Q: What does HSE12 give for Hf1 Si1 Ta1 in Fmmm (remark: doubtful: it includes the strain energy of another functional's geometry)?
A: The energy relative to the P4/nmm structure is 1.04 meV/atom.

Q: What does r²SCAN+rVV10 give for Ba1 N2 Zr1 in R3̄m (remark: doubtful: it includes the strain energy of another functional's geometry)?
A: The energy relative to the P4/nmm structure is 165.7 meV/atom.

Q: What does r²SCAN give for LuSeF in P-6m2?
A: The energy relative to the P4/nmm structure is 2.09 meV/atom.

Q: What does WC give for B1 Ir1 in P6̄m2 (remark: doubtful: it includes the strain energy of another functional's geometry)?
A: The energy relative to the P4/nmm structure is -8.91 meV/atom.

Task: estimate the RPA@r²SCAN result for Bi1 In1 in F4̄3m.
Answer: energy relative to the P4/nmm structure -2.89 meV/atom